First-principles data

CrBr₂Cl [P1, #1] / GAM / maximum atom-resolved spin moment 3.194 μ_B